PBE0-D3(BJ) run on gaseous Zr(NMe2)4(PH3) finished: Zr-N distance (centre to ligand) = 2.059 Å, Zr-P distance (centre to ligand) = 3.021 Å, intrinsic atomic orbital charge on the central Zr = 1.33 e, Bader charge on the central Zr = 2.40 e
B3LYP-D4/C-PCM run on the first intermediate in the aqueous cleavage of the Zr-N bond of Zr(OH)3-NH2 (a cluster model of the oxidised surface of a nitride of Zr) by H3PO4, 3 further explicit waters, etchant at 1 mol/L, a path on which the metal first binds the new group; at this point: with the bond whole and a new group other than water on the metal finished: Zr-N distance (bond to the leaving group) = 2.386 Å
ωB97X-D3(BJ) run on gaseous Zr(NCO)(OMe)3, name: (isocyanato)trimethoxozirconium finished: Zr-N distance = 2.086 Å, Zr-O distance (center to ligand) = 1.915 Å, N-Zr-O angle = 109 degrees, O-Zr-O angle = 110 degrees